compound, symmetry, system, theory, remark, result
A15 niobium-germanium, -, -, AM05, -, DOS within ~0.4 eV of E_F 1.122 states/eV per atom
tetragonal Ba2 Pd4 Sb3 Sn1, No. 115, "Vac_Sb^× center (4-fold site), simulation box of 30 atoms", r2SCAN+SOC, -, DOS within ~0.4 eV of E_F 0.541 states/eV per atom
orthorhombic Mo4 Nb3 Ta1, No. 47, "Vac_Nb^× center (site 1 of 2), simulation box of 32 atoms", r2SCAN, -, DOS within ~0.4 eV of E_F 0.769 states/eV per atom
Y3Ir2Pd, Cmmm, "Co substituting for Ir, 25% Co", LDA, -, DOS within ~0.4 eV of E_F 0.569 states/eV per atom; spin polarization around the Fermi energy -5.74 %; total spin moment m_s of the cell 0.305 μ_B; maximum local spin moment 0.423 μ_B
tetragonal Cu1 P2 Zr1, No. 129, "Co_Cu center, substitution level 1/8", HISS, -, DOS within ~0.4 eV of E_F 0.197 states/eV per atom
V2MoAl, P42/mmc, "Cr substituting for Mo, 1 in 8", r2SCAN+rVV10, -, DOS within ~0.4 eV of E_F 1.143 states/eV per atom
C54 TiSi2, Fddd, "Ag substituting for Ti, 1 in 12", HSE06, -, DOS within ~0.4 eV of E_F 0.273 states/eV per atom
rhombohedral Mg2 Rh1 Sr1, No. 160, "Vac_Rh^× center, simulation box of 32 atoms", r2SCAN, -, DOS within ~0.4 eV of E_F 0.505 states/eV per atom
rhombohedral C8 Mo1 Si5 W2, No. 160, "Ge_C center (site 1 of 8), with 4.17% germanium", PBEsol, "doubtful: the cells may differ in a second way, such as a distortion that only some of them made, so their differences needn't come from the stated change", DOS within ~0.4 eV of E_F 0.352 states/eV per atom
tetragonal Mo2 Nb1 Ta1, No. 123, -, r2SCAN+SOC, -, DOS within ~0.4 eV of E_F 0.700 states/eV per atom
rhombohedral In4 Pd3 Pt1, No. 146, "Pd_i^× center, simulation box of 32 atoms", PBEsol, -, DOS within ~0.4 eV of E_F 0.301 states/eV per atom
tetragonal Fe1 Ga2 Mg1 Ru4, No. 123, "Mg_Ga^× center (8-fold site), simulation box of 32 atoms", PBEsol, not the ground state, DOS within ~0.4 eV of E_F 0.845 states/eV per atom; spin polarization around the Fermi energy 7.91 %; total spin moment m_s of the cell 8.885 μ_B; maximum local spin moment 2.324 μ_B
orthorhombic Pt3 Ta2 Ti3, No. 65, -, PBEsol, -, DOS within ~0.4 eV of E_F 1.000 states/eV per atom; formation energy referenced to the Cmmm phases of Ta5Pt3 and Ti5Pt3 4.005 meV per atom
tetragonal Pd2 Ru1 Ta1, No. 123, "Hf_Ta center, substitution level 1/8", HSE06, -, DOS within ~0.4 eV of E_F 0.500 states/eV per atom
trigonal Ba3 Fe2 Nb1 O9, No. 164, -, r2SCAN+rVV10, "doubtful: the average over energy may be far from the value at the Fermi level itself, and can even change the other way", DOS within ~0.4 eV of E_F 0.152 states/eV per atom; spin polarization around the Fermi energy 38.39 %
monoclinic La1 Pd6 Te2, No. 8, "Pd_Te^× center (5-fold site), simulation box of 36 atoms", r2SCAN+SOC, -, DOS within ~0.4 eV of E_F 0.508 states/eV per atom
trigonal Co6 Ge6 Li1, No. 162, -, PBEsol, -, DOS within ~0.4 eV of E_F 0.784 states/eV per atom
Ti4NbN4, I4/m, "neutral Ti-on-Nb antisite, 36-atom cell", r2SCAN, -, DOS within ~0.4 eV of E_F 0.447 states/eV per atom
tetragonal Al1 Co1 Ga4, No. 140, -, r2SCAN+rVV10, -, DOS within ~0.4 eV of E_F 0.370 states/eV per atom
V3S4, P63/m, -, LAK, -, DOS within ~0.4 eV of E_F 0.479 states/eV per atom
In3GaSe4, Pm-3m, -, HSE06, -, DOS within ~0.4 eV of E_F 0.360 states/eV per atom; highest Γ-point phonon frequency of the simulation cell 142.0 cm^-1
Ir4ZnSn7, Immm, close pair, optB88-vdW, -, DOS within ~0.4 eV of E_F 0.516 states/eV per atom
HfZrSn, P31m, "Ti substituting for Hf, 1 in 9", r2SCAN+D3(BJ)+SOC, -, DOS within ~0.4 eV of E_F 0.567 states/eV per atom
monoclinic La3 Ru2 Zn9, No. 12, "O_i^× center, simulation box of 28 atoms", HISS, -, DOS within ~0.4 eV of E_F 0.441 states/eV per atom
monoclinic Pt1 Se1 Te1, No. 11, "Vac_Se^× center, simulation box of 24 atoms", r2SCAN, -, DOS within ~0.4 eV of E_F 0.345 states/eV per atom
orthorhombic Nb1 Sn5, No. 51, -, HSE06, -, DOS within ~0.4 eV of E_F 0.372 states/eV per atom
MgZrCu4, F-43m, "neutral Mg vacancy, 24-atom cell", r2SCAN, -, DOS within ~0.4 eV of E_F 0.525 states/eV per atom
orthorhombic Co1 Ir4 Y1, No. 65, -, LDA, -, DOS within ~0.4 eV of E_F 1.302 states/eV per atom
HfPtSe3Te, P1, -, rVV10, doubtful: it relaxed to a cell whose proportions differ from the given one's by over 8%, DOS within ~0.4 eV of E_F 0.291 states/eV per atom
tetragonal La1 Mg2 Si2, No. 123, "Si_Mg^× center, simulation box of 40 atoms", MS1, -, DOS within ~0.4 eV of E_F 0.340 states/eV per atom
MgPd6Ag5, C2/m, "neutral Pd vacancy (next to 6 Ag, 2 Mg and 4 Pd), 36-atom cell", r2SCAN+D3(BJ), -, DOS within ~0.4 eV of E_F 0.389 states/eV per atom
tetragonal Bi2O2Te (bismuth oxytelluride), No. 139, "Fe_Bi center, substitution level 1/10", r2SCAN, -, DOS within ~0.4 eV of E_F 0.184 states/eV per atom; spin polarization around the Fermi energy -28.14 %; total spin moment m_s of the cell 4.339 μ_B; maximum local spin moment 3.626 μ_B